DFT results

We ran r2SCAN on a Zn atom (bonded to 3 O; 2.30 Å from the defect) at interstitial H (charge +1; as a hydroxyl; nearest metals Zn at 2.3 Å, Zn at 2.4 Å, Ga at 2.5 Å, Ga at 2.8 Å and In at 3.2 Å) in amorphous InGaZnO4 (cooled at 270 K/ps) (remark: not checked against measurements; a learned potential made the glass; without the cell's charged background, about 0.2 eV higher per unit of positive charge; with the core hole its sign may differ) and found that its initial-state Zn 1s binding-energy shift (relative to its element's mean in the defect-free film) is 0.77 eV and its initial-state Zn 1s binding-energy shift (relative to the same atom without the defect) is 0.57 eV.